Calculated properties

Within the bands' velocities (r2SCAN, with PBEsol's spin-orbit correction), rhombohedral Hf2Al4C5 in R-3m is found to have a plasma energy in r2SCAN, with any correction for spin-orbit coupling of 2.31 eV. Within r2SCAN+U, PbMn4O8 in C2/m is found to have a volume of 14 Å³/atom. SrMg9Al3 in C2/m (gap: HSE06, wavelength: 365, period: 100, width: 30, height: 150) was studied in PBEsol, with independent particles, where its film's refractive index n at 365 nm equals 0.57 and its film's extinction coefficient k at 365 nm equals 3.22. orthorhombic Rb2CdO2 in Pbcn was studied in the Bethe-Salpeter equation (on r2SCAN's bands), where its binding energy of the lowest singlet exciton by the Bethe-Salpeter equation equals 0.435 eV, its height of the lowest singlet exciton above the lowest triplet equals 229.5 meV, its best-polarised oscillator strength of the first bright exciton equals 0.811 per nm³, its total oscillator strength of the first bright exciton equals 0.27 per nm³, its separation of the lowest singlet from the first that isn't dark equals 0.000 meV and its height of the first bright exciton above the lowest singlet equals 0.000 meV.